Simulation summary

## Nb8V (space group #139)
HSE results
E_f: 0.03 eV atom⁻¹

## Bi2S2Te (space group #160)
rev-vdW-DF2 results
E_f: -0.40 eV atom⁻¹

## FeCu4SeS3 (space group #8)
MACE-MPA-0 (machine-learned potential) results
E_f: -0.25 eV atom⁻¹

## SrCa2In2As4 (space group #12)
r²SCAN results
E_f: -0.99 eV atom⁻¹